Computed values

Calculations on a dilute Mg impurity in C54 titanium disilicide (Fddd, No. 70) with r2SCAN meta-GGA yield a heat of solution of Mg on Si's site of 1.65 eV, a heat of solution of Mg on Si's site at saturation of 1.95 eV, a change of volume by one atom of Mg on Si's site of 8.1 Å³ and a binding energy of Mg on Si's site with a vacancy of 0.99 eV. Calculations on the (001) surface of scandium (Fm-3m, No. 225) with r2SCAN meta-GGA yield a surface energy of 1.22 J/m².